Formula  Space group  Case  Method  Remark  Result
cubic perovskite BaNbO$_3$  -  Mn$_{Nb}$, 12.5% Mn doping  r²SCAN  -  D(E) averaged from about 0.4 eV below to about 0.4 eV above E$_F$ 0.237 states/eV per atom; spin polarisation in the vicinity of the Fermi level -21.68 %; highest spin magnetic moment among all atomic sites 4.259 Bohr magnetons
ordered Mg$_{2.5}$Zn$_{0.5}$N$_2$  Pmmn  As$_{N}$ (6-fold site), 1 of 16 replaced  r²SCAN  -  cell length a 6.853 Å; b 7.133 Å; unit-cell edge length c 5.194 Å; average bond length at the dopant site (6 nearest neighbors) 2.491 Å; volume change per atom 4.557 %
(10-11)-oriented DyAl$_2$Si$_2$ surface  P-3m1  12.6 Å thick film  PBEsol  not the ground state  D(E) averaged from about 0.2 eV below to about 0.2 eV above E$_F$ 1.534 states/eV per atom; spin polarisation in the vicinity of the Fermi level -84.29 %; highest spin magnetic moment among all atomic sites 4.623 Bohr magnetons
Na$_2$CdSiSe$_4$  I-42m  -  LDA  -  direction-averaged hole mass m$_h$ (harmonic mean) 0.832 m₀
(101)-oriented Cu$_2$ZnI$_4$ surface  I-42m  10.6 Å thick film  PET-MAD-S 1.6 (machine-learned potential)  -  γ$_{surf}$ 0.14 J/m^2
BaCaScTaO$_6$  F-43m  -  HSE06  -  theoretical density 6.183 g/cm^3; mean NN distance 2.168 Å; cell length a 8.125 Å; average distance between Ba and its 12 nearest neighbours 2.873 Å; average distance between Ca and its 12 nearest neighbours 2.873 Å
MgAg3Ga3  R-3  -  BEEF-vdW  -  D(E) averaged from about 0.4 eV below to about 0.4 eV above E$_F$ 0.245 states/eV per atom
2H delafossite AgAlO$_2$  -  Ga$_{Al}$, 1 of 8 replaced  r²SCAN  -  cell length a 2.894 Å; unit-cell edge length c 12.27 Å; average bond length at the dopant site (6 nearest neighbors) 1.977 Å; volume change per atom 1.190 %